Computed values

Q: What does optB88-vdW give for a neutral Te-on-Nb antisite in 2H-NbTe2 in P63/mmc (24-atom cell, Te-rich) (remark: doubtful: it includes the strain energy of another functional's geometry)?
A: The formation energy is 2.00 eV.

Task: estimate the MACE-MPA-0 (machine-learned potential) result for neutral H in an interstitial position (H$_{\mathrm{i}}$) in Bi$_{2}$CaO$_{6}$ in P4$_{2}$/mnm, no. 136 (36-atom cell, from the pure elements).
Answer: formation energy -2.16 eV